Al(CH3CH(CH3)O)I2* → Al(CH3CH(CH3)O)I* + I* on the Al-terminated Al3Ti(110) surface; r2SCAN+rVV10//rev-vdW-DF2 (remark: this method puts whole depositions too far uphill); ΔE_rxn (species adsorbed separately) 0.17 eV
amorphous InGaZnO4 (cooled at 3 K/ps), 17 O atoms (those within 4 Å of the defect) at an O vacancy holding one H (charge -1; as H on metal; the missing O was bonded to 2 Ga and 2 Zn; nearest metals Zn at 1.3 Å, Zn at 1.6 Å, Ga at 2.3 Å, In at 2.8 Å and Ga at 3.2 Å); DFT (r2SCAN) (remark: not checked against measurements; a learned potential made the glass; it may ionize in a larger cell; metals trap two of the electrons, and in HSE06 such forms are almost never as stable as charge +1; without the cell's charged background, about 0.2 eV higher per unit of positive charge); average initial-state O 1s BE shift vs. the same atoms in the defect-free cell -0.16 eV
Sn at the Σ19 (116)[1-10] symmetric tilt grain boundary in bcc Mo, substituting for Mo 1.6 Å from the boundary plane, one solute atom per 0.61 nm²; DFT (r2SCAN) (remark: this method missed its lab check); E_seg relative to a substitutional site in bulk Mo (negative if bound) -1.15 eV
CaF2-type nickel disilicide, B_Si-V_Si associate, in the lowest form on its migration path; DFT-PBEsol (remark: not checked against measurements); V_rel -20.8 Å³
polar orthorhombic (Pca21) ZrO2 with Sr on 3.12% of the cation sites and compensating vacancies on 1.56% of the O sites, (111) film at -3% biaxial strain, one quasi-random Zr31SrO63 cell, lowest unconstrained path found for polarization reversal in 32 formula units; r2SCAN+rVV10 (remark: not checked against measurements; the path passes a structure below both polar states); switching barrier E_b 18.1 meV per formula unit
methylated amorphous SiO2 with 2.8 Si-CH3/nm² and 1.4 OH/nm² (model of SiOCH), reaction O-H* + Ru(EtCp)2 → O-Ru(EtCp)* + EtCpH (Ru(EtCp)2 = bis(ethylcyclopentadienyl)ruthenium) at a full inhibitor layer of 1,3-dimethylimidazol-2-ylidene (bound by IMe + H* → C5H9N2*; 0.7 per nm²), 1.45 nm² cell; r2SCAN+rVV10 (remark: not checked against measurements; one patch of a glass that a learned potential made; the slab may have a lower form); ΔE_TS (vs. separated reactants) 1.39 eV; energy barrier with respect to the adsorbed state 2.29 eV; transition-state energy difference between the inhibited and uninhibited surfaces (inhibited − uninhibited, each at its best site) 0.20 eV; ΔE_rxn (separated reactants → adsorbed products) 0.47 eV; reaction energy to the fully separated products, referenced to the separated reactants 2.13 eV
H-passivated Si(100)-2×1 surface made up of H–Si–Si–H dimers, band of the bend of SiH bonded to Ru and three Si (the lower in wavenumber of 2 such; one mode per cell) at the reacting site after the step Si-H* + RuCp2 → Si-Ru(C5H5)* + CpH, 1.2 nm² cell; rev-vdW-DF2 (remark: not checked against measurements; the product may have lower forms); per-cell infrared absorption intensity for light polarized normal to the surface 0.8 km/mol
AlF* on Ir(111); rev-vdW-DF2 (remark: this method missed its lab check); chemisorption or physisorption energy (negative if bound) -3.39 eV; E_form (ref. Al(s), HF(g), H2(g)) -3.34 eV
isolated slab with 3 metal-atom layers built from bulk non-polar Pbcn ZrO2 in the (101) orientation, indexed on a 5.0 × 5.6 × 5.2 Å cell, bare; one-shot HSE06 on r2SCAN+rVV10 orbitals and geometries (remark: not checked against measurements); polymorph energy of the bulk from which the slab was cut, measured from the monoclinic (P21/c) bulk 108.6 meV per cation
reaction NiCp(NO)* → Ni(Cp)* + NO* on Ni/Si-terminated NiSi(010) (axes b < a < c); harmonic transition-state theory on r2SCAN+rVV10//rev-vdW-DF2 (remark: the same calculation in rev-vdW-DF2 missed its lab check on barriers); log10(k_f/s⁻¹) at 200 °C 10.0; log10(k_f/s⁻¹) at 300 °C 10.5; log10(k_f/s⁻¹) at 400 °C 10.8; 300 °C reverse rate constant per site at unit coverages, log10(k/s⁻¹) 3.6; log10 of the reactive sticking coefficient at 300 °C 0.0
the reaction Ti(N(CH3)2)(Cp)* → Ti(N(CH3)2)* + (Cp)* on Si-terminated C54-TiSi2(111); harmonic transition-state theory on r2SCAN+rVV10//rev-vdW-DF2 (remark: the same calculation in rev-vdW-DF2 missed its lab check on barriers; the surface itself rearranges; no saddle, and the path may rise further); 300 °C reverse rate constant per site at unit coverages, log10(k/s⁻¹) 4.0
wurtzite AlN co-doped with Sr (12.5% of cation sites) and Ge (12.5% of cation sites), stress-free, one quasi-random Al36Sr6Ge6N48 cell; r2SCAN+rVV10 (remark: this method missed its lab check); kt² 4.4 %